Computed values

Compound & Functional & Remark & Result & measured \\
\hline
I4/mcm TlInTe2(100) on P-3m1 Ge2Sb2Te5(0001) & r2SCAN+rVV10 with HSE06 band edges & - & valence band offset of the film with respect to the substrate -0.79 eV; conduction band offset of the film with respect to the substrate -0.21 eV & - \\
Pm-3m LaZn(110) on I4/mmm Cs2HgO2(001) & r2SCAN+rVV10 & - & shortest nearest-neighbor distance across the interface 2.16 angstrom; dipole-induced potential shift at the interface 2.33 eV & - \\
Ni (001) deposited on ZrO$_{2}$ (111) (baddeleyite type) & r2SCAN+rVV10 & - & equilibrium interface separation d$_{eq}$ 1.43 angstrom & - \\
hexagonal GaN (11-20) covered by cubic TmAu (110) & r2SCAN+rVV10 & - & shortest nearest-neighbor distance across the interface 2.10 angstrom; dipole-induced potential shift at the interface -1.18 eV & - \\
P-4m2 AlInAs2(001) [zincblende (100)] on F-43m GaAs(100), fit 2 & r2SCAN+rVV10 with HSE06 band edges & not checked against measurements & valence band offset of the film with respect to the substrate -0.21 eV; conduction band offset of the film with respect to the substrate -0.12 eV & - \\
ZrRu$_{2}$/CdSe (0001) interface & DFT (r2SCAN) & - & specific interfacial energy 0.20 J/m2 & - \\
PtTe$_{2}$/Ge (001) interface & DFT (r2SCAN) & - & specific interfacial energy 0.72 J/m2 & - \\
cubic AlAs (110) with a cubic ZnSe (110) overlayer & r2SCAN+rVV10 with HSE06 band edges & this method missed its lab check & conduction band offset of the film with respect to the substrate -0.17 eV & - \\
crystalline TaW/HfO$_{2}$ stack, with 2 O/nm² at the interface & DFT (r2SCAN) & a learned potential made the glass & metal work function after separation from the dielectric 4.926 eV; work per unit area to separate the interface without relaxation 3.237 J/m2 & - \\
film of cubic LuRh$_{2}$ (110) on monoclinic HfSe$_{3}$ (001) & r2SCAN+rVV10 with HSE06 band edges & this method failed a lab check: a barrier's change between two metals on one substrate & Schottky barrier Φ$_{n}$ 0.01 eV; Schottky barrier Φ$_{p}$ 0.81 eV & - \\
tetragonal AgIn$_{5}$Se$_{8}$ (001) covered by cubic BaNbO$_{3}$ (100) & r2SCAN+rVV10 & this method failed a lab check: work of separation & work of separation (WoS) 1.07 J/m2 & - \\
BaNiO3 (10-10) grown on Sr3V2O8 (0001) & r2SCAN+rVV10 & - & work of separation (WoS) 1.13 J/m2; shortest nearest-neighbor distance across the interface 2.55 angstrom; dipole-induced potential shift at the interface -0.17 eV & - \\
Fe (110) deposited on wurtzite-structured AlN (10−10) & r2SCAN+rVV10 & this method failed its lab check & interfacial cleavage energy 2.75 J/m2; work of adhesion (capped at twice the metal surface energy) 2.75 J/m2; contact angle (CA) 92 ° & Fe on AlN: work of adhesion 0.624 J/m² (1873 K, liquid metal, contact angle) \\
Cu (001) deposited on molybdenum disilicide-structured WSi$_{2}$ (101) & r2SCAN+rVV10 & - & interfacial cleavage energy 3.25 J/m2; work of adhesion (capped at twice the metal surface energy) 3.25 J/m2; contact angle (CA) 53 °; equilibrium interface separation d$_{eq}$ 1.73 angstrom & - \\
hexagonal YGa$_{2}$ (0001) covered by hexagonal LaGa$_{2}$ (0001) & r2SCAN+rVV10 & - & work of separation (WoS) 3.59 J/m2; shortest nearest-neighbor distance across the interface 3.14 angstrom; CPD 0.71 eV & - \\
YSi/BeTe (110) interface & DFT (r2SCAN) & - & specific interfacial energy -0.92 J/m2 & - \\
VB$_{2}$/β-Ga$_{2}$O$_{3}$ (100) interface & r2SCAN with HSE06 band edges & this method failed its lab check & Schottky barrier Φ$_{n}$ 0.19 eV; Schottky barrier Φ$_{p}$ 4.00 eV & - \\
cubic AlP (110) with a tetragonal AlGaAs$_{2}$ (100) [zincblende (110)] overlayer & r2SCAN+rVV10 & not checked against measurements & valence band offset of the film with respect to the substrate 0.84 eV; conduction band offset of the film with respect to the substrate 0.33 eV & - \\
orthorhombic ScAlN$_{2}$ (110) [wurtzite (10-10)] covered by cubic BAs (110) & r2SCAN+rVV10 & - & work of separation (WoS) 2.46 J/m2; shortest nearest-neighbor distance across the interface 1.54 angstrom; dipole-induced potential shift at the interface 2.96 eV & - \\
cubic GaSb (110) covered by orthorhombic IrSi (101) & r2SCAN+rVV10 & - & shortest nearest-neighbor distance across the interface 2.45 angstrom; dipole-induced potential shift at the interface 0.79 eV & - \\
ZrOs/ZnO (0001) interface & r2SCAN with HSE06 band edges & this method failed its lab check & Schottky barrier Φ$_{n}$ -0.83 eV; Schottky barrier Φ$_{p}$ 3.33 eV & - \\
rhombohedral YOF (0001) covered by cubic CeO$_{2}$ (111) & r2SCAN+rVV10 & - & work of separation (WoS) 1.45 J/m2; shortest nearest-neighbor distance across the interface 2.40 angstrom; dipole-induced potential shift at the interface -0.63 eV & - \\
rhombohedral RbHoS$_{2}$ (10-11) covered by trigonal Se (10-10) & r2SCAN+rVV10 & - & work of separation (WoS) 0.26 J/m2; shortest nearest-neighbor distance across the interface 2.86 angstrom; dipole-induced potential shift at the interface 0.91 eV & - \\
Cmcm InI(111) on R-3m NaInSe2(10-14) & r2SCAN+rVV10 with HSE06 band edges & - & valence band offset of the film with respect to the substrate 0.78 eV; conduction band offset of the film with respect to the substrate 0.42 eV & - \\